Calculated properties

CpMo(CO)3H/O3/H2 thermal ALD process for Mo on Mo(110), doses: 10 Pa for 2 s then 100 Pa for 10 s then 100 Pa for 10 s, with 5 s purges by a mean-field microkinetic model on RPBE//rev-vdW-DF2 (worse than guessing on published processes) (remark: this model missed its lab check; the model has no sink for the precursor's carbon, so any that stays limits growth; saturation is unsure, as dense layers rebuild the surface; self-limited growth, with solid Mo4O11 favoured) => net Mo growth per cycle (200 °C) 12 atoms/nm²